DFT results

Q: What does r2SCAN meta-GGA give for Al2Pt (Fm-3m, #225) (fluorite-type structure, at 8 GPa hydrostatic pressure, shear on (001) along [110] with other stresses relaxed, stress and strain relative to the pressurized state) (remark: past the first instability in r2SCAN)?
A: The distance between the Al-Al neighbours that the load stretches most (at 10.5% shear strain) is 3.064 Å, the distance between the Al-Al neighbours that the load stretches most (at 14% shear strain) is 3.135 Å, the distance between the Al-Al neighbours that the load stretches most (at 17.5% shear strain) is 3.215 Å, the distance between the Al-Al neighbours that the load stretches most (at 21% shear strain) is 3.295 Å, the distance between the Al-Al neighbours that the load stretches most (at 24.5% shear strain) is 3.382 Å and the distance between the Al-Al neighbours that the load stretches most (at 28% shear strain) is 3.472 Å.